Simulation summary

Task: estimate the DD-PBE0 on HSE06 geometries result for a phosphorus–indium divacancy (Va_P–Va_In) in zinc-blende InP (space group F-43m) (charge +1, spin 1/2, about Cs symmetry, nucleus: P with 3 In at 2.51 to 2.53 Å, 3.98 Å from the atom with the most spin, mean of 2 alike).
Answer: net spin within the atom's Voronoi cell 0.032 electrons

Q: What does r²SCAN on HSE06 geometries give for the oxygen–fluorine complex (O_i–F_i) in diamond cubic Si (space group Fd-3m) (charge 0, spin 1/2, about Cs symmetry, nucleus: Si with 4 Si at 2.31 to 2.36 Å, 2.31 Å from the atom with the most spin, mean of 2 alike) (remark: this charge is never the stable one)?
A: The net spin within the atom's Voronoi cell is 0.023 electrons.

Task: estimate the r²SCAN on HSE06 geometries result for interstitial iron in 4H-CSi (4H polytype, charge 0, spin 1, about C3v symmetry, nucleus: C with 4 Si at 1.88 to 1.89 Å, 4.63 Å from the atom with the most spin, mean of 3 alike).
Answer: net spin within the atom's Voronoi cell 0.014 electrons

Q: What does r²SCAN on HSE06 geometries give for the vacancy–titanium complex (Va_N–Ti_Si) in beta-N4Si3 (charge 0, spin 1/2, on the N site with 3 Si at a mean 1.73 Å, about Cs symmetry, nucleus: Si with 4 N at 1.70 to 1.75 Å, 2.96 Å from the atom with the most spin, mean of 2 alike)?
A: The net spin within the atom's Voronoi cell is 0.003 electrons.

Task: estimate the r²SCAN on HSE06 geometries result for a vacant oxygen site in tetragonal rutile O2Sn (charge +1, spin 1/2, about C2v symmetry, nucleus: Sn with 5 O at 1.98 to 2.04 Å, 3.98 Å from the atom with the most spin).
Answer: net spin within the atom's Voronoi cell 0.095 electrons

Task: estimate the r²SCAN on HSE06 geometries result for a silicon–nitrogen divacancy (Va_Si–Va_N) in N2OSi2 (space group Cmc21) (charge 0, spin 1/2, about C1 symmetry, nucleus: Si with 1 O at 1.63 Å and 3 N at 1.72 to 1.73 Å, 3.71 Å from the atom with the most spin).
Answer: net spin within the atom's Voronoi cell 0.001 electrons

Q: What does PBEsol on HSE06 geometries give for a vacant gallium site in GaInO4Zn (space group P2/m) (Ga and Zn ordered in rows, charge -2, spin 1/2, about Cs symmetry, nucleus: Zn with 4 O at 1.95 to 2.01 Å, 1.97 Å from the atom with the most spin, mean of 2 alike) (remark: this charge is never the stable one; a lower, rearranged state exists; the state is in doubt)?
A: The net spin within the atom's Voronoi cell is 0.017 electrons.

Task: estimate the DD-PBE0 on HSE06 geometries result for the nitrogen–magnesium complex (N_O–Mg_Hf) in monoclinic HfO2 (charge +2, spin 1/2, on the O site with 3 Hf at a mean 2.08 Å, about C1 symmetry, nucleus: Hf with 6 O at 2.00 to 2.26 Å and 1 N at 2.61 Å, 2.61 Å from the atom with the most spin).
Answer: net spin within the atom's Voronoi cell 0.022 electrons

Q: What does PBEsol on HSE06 geometries give for interstitial oxygen in A-La2O3 (charge -1, spin 1/2, about C2h symmetry, nucleus: La with 7 O at 2.35 to 2.72 Å, 4.82 Å from the atom with the most spin, mean of 2 alike) (remark: this charge is never the stable one)?
A: The net spin within the atom's Voronoi cell is 0.010 electrons.

Q: What does DD-PBE0 on HSE06 geometries give for a divacancy (V2) (Va_Ge–Va_Ge) in Ge-I (at the measured lattice, charge -1, spin 1/2, about Cs symmetry, nucleus: Ge with 3 Ge at 2.48 to 2.50 Å, with the most spin, mean of 2 alike) (remark: this charge is never the stable one; may be spin-contaminated)?
A: The net spin within the atom's Voronoi cell is 0.129 electrons.

Q: What does DD-PBE0 on HSE06 geometries give for gallium-site titanium in hexagonal GaN (charge 0, spin 1/2, about Cs symmetry, nucleus: Ga with 4 N at 1.94 to 1.95 Å, 3.2 Å from the atom with the most spin, mean of 2 alike)?
A: The net spin within the atom's Voronoi cell is 0.005 electrons.

Q: What does DD-PBE0 on HSE06 geometries give for the vacancy–boron complex (Va_Si–B_Si) in zinc-blende GeSi (an ordered alloy, charge -1, spin 1, about Cs symmetry, nucleus: Si with 4 Ge at 2.40 to 2.41 Å, 9.67 Å from the atom with the most spin, mean of 2 alike)?
A: The net spin within the atom's Voronoi cell is 0.019 electrons.

Task: estimate the r²SCAN on HSE06 geometries result for Mg on C's site in C (space group Fd-3m) (charge +1, spin 3/2, about Td symmetry, nucleus: C with 4 C at 1.49 to 1.55 Å, 1.49 Å from the atom with the most spin, mean of 12 alike).
Answer: net spin within the atom's Voronoi cell 0.009 electrons

Q: What does PBEsol on HSE06 geometries give for a vacant hafnium site in HfO4Si (space group I41/amd) (charge -1, spin 1/2, about C1 symmetry, nucleus: Si with 4 O at 1.58 to 1.66 Å, 3.24 Å from the atom with the most spin) (remark: this charge is never the stable one)?
A: The net spin within the atom's Voronoi cell is -0.001 electrons.